With r2SCAN+rVV10//rev-vdW-DF2, we obtain for Al(CH₃CH(CH₂)CH₃)3* + TiI₄* → Al(CH₃CH(CH₂)CH₃)3I* + TiI₃* on the Al-terminated Al₃Ti(110) surface (remark: this method puts whole depositions too far uphill; may include the slab's own magnetism) a reaction energy for separately adsorbed reactants and products of 0.13 eV.
With ωB97M-V//r2SCAN+rVV10, we obtain for the ligand transfer F* + Al(CH3)3 → CH3* + AlF(CH3)2, which hands CH3 to the added Zr atom (originally bonded to 6 F) on β-ZrF₄(100) bearing one additional ZrF₄ unit (A = 1.54 nm² per surface cell) (remark: not checked against measurements) an adsorption energy E_ads prior to reaction, with negative values for exothermic adsorption of -1.27 eV, an energy change from the separated reactants to the products as adsorbed, desorption not included of -1.58 eV and an overall reaction energy for the lowest-energy surface structure found, separated reactants to separated products of 0.27 eV.
With HSE06 hybrid DFT, we obtain for a Ge atom (bonded to 1 H at 1.53 Å, 1 Si at 2.34 Å and 2 Ge at 2.46 to 2.48 Å; 0.5 Å into the Si0.25Ge0.75 from the interface) in a stack of SiO₂ on strain-relaxed Si₀.₂₅Ge₀.₇₅(001) (remark: one small model of the interface; the alloy is an ordered stand-in) an IAO partial charge on Ge in the ground state of -0.01 e.
Calculations on benzaldehyde adsorbed on α-cristobalite SiO2(101) with 2.4 OSiMe3 and 2.4 OH per nm² (coverage 0.61 per nm², intact) with r2SCAN+rVV10 (remark: distant slab atoms move, so it may depend on the cell's size; one of several forms of this termination; at best metastable, as a reacted form is lower in r2SCAN+rVV10) yield a net Bader charge of the adsorbate of 0.04 e and a shift in the local vacuum level above the surface upon adsorption of -0.42 eV.
Calculations on the gas-phase electron-impact dissociative ionization e + GaCl₂(AsH₃) → GaCl(AsH₃)⁺ + Cl + 2e with PBE0-D3(BJ)//ωB97X-D3(BJ) (remark: not checked against measurements) yield an E_th (thermochemical, 0 K) of 10.62 eV.
Calculations on the gas-phase electron-impact dissociative ionization e + ZrCl₄ → ZrCl₃⁺ + Cl + 2e with CCSD(T)//ωB97X-D3(BJ) (remark: not checked against measurements) yield an E_th (thermochemical, 0 K) of 12.77 eV.
Calculations on the third transition state in the aqueous cleavage of the Si-N bond of SiH2(NH2)-NHSiH3 (a cluster model of hydrogen-rich nitride or polysilazane) by F⁻ (3 further explicit waters, etchant at 1 mol/L, associative path; at this point: Si-O forms) with ωB97M-V/SMD//B3LYP-D4 yield a Si–N(leaving group) Wiberg bond index of 0.67, a q_IAO(central Si) of 1.31 e, an intrinsic atomic orbital (IAO) charge of the departing nitrogen of -1.20 e and a Wiberg bond index of the forming Si–O bond of 0.20.
With r2SCAN meta-GGA, we obtain for an O atom (bonded to 2 In and 1 Ga; 2.80 Å from the defect) at interstitial H (charge -1; as H on metal; nearest metals Ga at 1.8 Å, In at 2.0 Å, Ga at 2.9 Å, In at 2.9 Å and In at 3.0 Å) in amorphous InGaZnO₄ (remark: such values missed their lab check; a learned potential made the glass; usually not the lowest form at this charge) a ¹⁷O C_Q of 5.13 MHz and an electric field gradient asymmetry parameter of 0.32.
With ωB97M-V//ωB97X-D3(BJ), we obtain for the gas-phase dissociation TiCl(OMe) → Ti(OMe) + Cl (remark: not checked against measurements; a ground state's spin is unsure) a BDE at 0 K of 5.28 eV.
With HSE06 hybrid DFT, we obtain for a pair made of a F dopant on an O site and an interstitial H atom in α-alumina (R3̄c, rhombohedral) (minimum-energy configuration at every charge state) (remark: the pair may not be bound; it may have changed its form; not checked against measurements) an ε(+2/0) − E_VBM at -2% biaxial (001) strain of 4.868 eV and an ε(+2/0) − E_VBM at +2% biaxial (001) strain of 4.639 eV.
With r2SCAN + a wind-force scattering model, we obtain for the exchange of a solute Ta atom with a neighboring Ag vacancy in silver (Fm3̄m, cubic) (d = 2.9 Å, Δ(x, y, z) = (0, 0.5, 0.5) in fractional coordinates) (remark: this method missed its lab check; not relaxed in its magnetic state) an electron-wind coefficient K = Z*_wind ρ for current along the jump (negative for a push along the electron flow) of -857 μΩ cm.
With ωB97M-V/SMD//B3LYP-D4, we obtain for the second intermediate in the aqueous cleavage of the Si-N bond of Si(NH2)3-NHSi(CH3)3 (a cluster model of SiCN) by water (helped by H3PO4) (3 further explicit waters, etchant at 1 mol/L, associative path; at this point: adduct) a Si–N(leaving group) Wiberg bond index of 0.71, a q_IAO(central Si) of 1.73 e, an intrinsic atomic orbital (IAO) charge of the departing nitrogen of -1.16 e and a bond order (Wiberg) of the new Si–O linkage of 0.70.
Calculations on substitutional Ti on Co sites at the Σ11 (113)[11̄0] STGB in fluorite CoSi₂ (solute coverage 1.07 atoms/nm²) with LAK + Landauer transport (remark: the same calculation in r2SCAN missed its lab check on pure metals' clean boundaries; may not be converged) yield a solute contribution to the specific grain boundary resistance of -0.17 fΩ m², a RA product of 1.89 fΩ m², a mean electron reflectivity of 60.1 % and a Landauer conductance per unit cross-sectional area of 0.3171 ×10¹⁵ S/m².
With DFT (PBEsol), we obtain for N at the (21-31) twin boundary in hcp Ru (1.07 solute atoms per nm²) (remark: the same calculation in r2SCAN missed its lab check) an impurity segregation energy at its preferred segregation site, relative to its preferred site in bulk ruthenium (negative if bound) of -1.74 eV.
Calculations on zinc- and silicon-codoped wurtzite Al₀.₇₅Sc₀.₂₅N, with 2.08% and 2.08% of cation sites occupied, respectively (relaxed lattice parameters and positions (zero stress), one Al₃₄Sc₁₂SiZnN₄₈ SQS, no configurational averaging) with DFT-LDA (remark: the same calculation in r2SCAN+rVV10 missed its lab check) yield a basal-plane high-frequency permittivity ε_∞,11, 3 ∥ c of 5.19 and an ε_∞ parallel to c of 5.45.
Calculations on an interstitial B atom in diamond (carbon) (charge -1, defect conc. 1E20 cm-3, w/o free-carrier scattering) with r2SCAN + T-matrix and Boltzmann transport (remark: this method missed its lab check on dopants that give free carriers) yield a lattice thermal conductivity reduction at 300 K of 66 % and an excess thermal resistivity at 300 K of 0.81 m K/kW.
With rev-vdW-DF2, we obtain for the dissociation step *CH₃N(C)CHC → *CH₃NC + *CHC on the (110) facet of CoAl terminated by both Al and Co (remark: a much lower path may exist) a stretched C-N bond length in the TS geometry (bond breaking) of 1.85 Å, a magnitude of the imaginary frequency at the transition state in the rigid-slab approximation of 400 cm⁻¹, a net Bader charge on the adsorbate in the activated complex of -1.47 e and a zero-point energy contribution to the forward activation barrier of -0.08 eV.
With r2SCAN meta-GGA, we obtain for interstitial H in amorphous In-Zn oxide (In:Zn = 5:1) (charge +1, as a hydroxyl whose O is bonded to In at 2.14 Å, In at 2.22 Å, In at 2.33 Å, with the next O 1.68 Å from H) (remark: a learned potential made the glass; this method's wavenumbers just missed their lab check) an O-H stretching mode frequency (harmonic) of 2997 cm⁻¹, an O–H bond length of 1.001 Å and a Bader charge on H of 0.61 e.
With r2SCAN + a Boltzmann size-effect model, we obtain for niccolite (nickel arsenide) (J ⟂ [112̄0] within the (0001) surface plane, single crystal, Fuchs-Sondheimer-type diffuse surfaces with p = 0) (remark: not checked against measurements; its bulk resistivity comes from a calculation that missed its lab check; the lattice has imaginary phonons at 295 K in one or more functionals) a resistivity at 295 K for a film thickness of 5 nm of 28.4 μΩ cm, a resistivity at 295 K for a film thickness of 10 nm of 21.4 μΩ cm and a resistivity at 295 K for a film thickness of 20 nm of 18.0 μΩ cm.
With DFT (PBEsol), we obtain for polar orthorhombic (Pca21) Hf0.5Zr0.5O2 with Sb on 6.25% of the cation sites and compensating vacancies on 1.56% of the O sites (stress-free, one quasi-random Hf15Zr15Sb2O63 cell, single domain, axis 1 the long one and 3 along the polarization as counted from fluorite) (remark: not checked against measurements) an elastic constant C44 of 82 GPa, an elastic constant C55 of 81 GPa and an elastic constant C66 of 113 GPa.
With r2SCAN meta-GGA, we obtain for cleavage along the (101) plane of molybdenum disilicide (I4/mmm, tetragonal) (C11b, Si termination on both faces, layer spacing 0.98 Å at the cleavage plane) a decohesion stress at 0.15 Å opening without atomic relaxation of 20.8 GPa, a decohesion stress at 0.3 Å opening without atomic relaxation of 33.0 GPa, a decohesion stress at 0.45 Å opening without atomic relaxation of 38.4 GPa, a decohesion stress at 0.56 Å opening without atomic relaxation of 39.3 GPa, a decohesion stress at 0.6 Å opening without atomic relaxation of 39.2 GPa and a decohesion stress at 0.8 Å opening without atomic relaxation of 36.0 GPa.
Calculations on Al(CH3CH(CH2)CH3)(N(CH3)2) adsorbed on Al-terminated γ-TiAl(110) with r2SCAN+rVV10//rev-vdW-DF2 (remark: the same calculation in rev-vdW-DF2 missed its lab check; the slab's lower magnetic state isn't used) yield a ΔE_form (ref. Al(s), CH₄(g), NH₃(g), H₂(g)) of 2.65 eV.
With PBEsol on HSE06 geometries, we obtain for a pair made of a Ti dopant on a Hf site and an O monovacancy in monoclinic hafnium oxide (charge -2, spin 1, on the O site with 4 Hf at a mean 2.20 Å, about C1 symmetry, nucleus: Ti with 6 O at 2.13 to 2.29 Å, part of the defect and with the most spin) (remark: transition-metal guests' couplings missed their lab check; much of the isotropic part may be the PAW potential's error; the orbital term is left out, and may be large) an isotropic HFCC of titanium-47 of 20.2 MHz.
Calculations on the reaction Zr(py)* + 4 F* → Zr vacancy + ZrF4(py)(g) (py = pyridine) at a top Zr atom (originally bonded to already come out onto the surface, 6.4 Å from its site, and has 6 F) on surface-fluorinated monoclinic ZrO₂(1̄11) (F coverage: 18.0 atoms/nm²) (reconstructed surface, 1.33 nm² cell) with rev-vdW-DF2//r2SCAN+rVV10 (remark: not checked against measurements; includes a rearrangement of the surface; the surface has many rebuilt forms, and lower ones may exist; the surface is metastable, as it has a lower form) yield a desorption energy of the volatile etch product of 2.51 eV.